Computed values

GaInP2O8 (C2) was studied in DFT (LDA), where its lowest zone-center optical phonon frequency (negative if imaginary) equals 63.62 cm^-1.
GeSi5C2 (Pmm2) (+3.6% uniaxial strain along [100], other dimensions held) was studied in HISS, where its lowest zone-center optical phonon frequency (negative if imaginary) equals 121.0 cm^-1.
VTiS2Te2 (P-6m2) was studied in rVV10, where its lowest zone-center optical phonon frequency (negative if imaginary) equals 25.75 cm^-1.
YScLi2Se4 (P2/m) was studied in DFT-PBEsol, where its lowest zone-center optical phonon frequency (negative if imaginary) equals 72.80 cm^-1.
Within PET-MAD-S 1.6 (machine-learned potential), Sn2YAg (P4/mmm) (on the lattice of MgYSn2) is found to have a lowest zone-center optical phonon frequency (negative if imaginary) of 40.91 cm^-1.
SO2 (Aea2) was studied in rVV10, where its lowest zone-center optical phonon frequency (negative if imaginary) equals 73.66 cm^-1.
Within DFT (r2SCAN), OsSi2 (Fm-3m) (on the lattice of FeSi2) is found to have a lowest zone-center optical phonon frequency (negative if imaginary) of 385.4 cm^-1.
Al3Ga2N5 (R3m) (-3.6% biaxial strain in the (0001) plane) was studied in DFT (r2SCAN), where its lowest zone-center optical phonon frequency (negative if imaginary) equals 97.44 cm^-1, its mean phonon thermal conductivity κ_ph at a temperature of 300 K equals 167.2 W/m-K, its κ_L perpendicular to c at 300 K equals 203.7 W/m-K and its isotropic average of the lattice thermal conductivity tensor at 300 K in the absence of isotopic disorder equals 181.8 W/m-K.
SnO2 (I4/m) was studied in DFT-PBEsol, where its lowest zone-center optical phonon frequency (negative if imaginary) equals 84.44 cm^-1.
HfSSe (P3m1) was studied in PET-OMat-S+D3(BJ) (machine-learned potential), where its lowest zone-center optical phonon frequency (negative if imaginary) equals 22.80 cm^-1.
Tl4CdSb4Se (R3m) was studied in DFT (r2SCAN), where its lowest zone-center optical phonon frequency (negative if imaginary) equals 18.25 cm^-1.
InSc2Al (P4/mmm) was studied in PET-OMat-S (machine-learned potential), where its lowest zone-center optical phonon frequency (negative if imaginary) equals 118.1 cm^-1.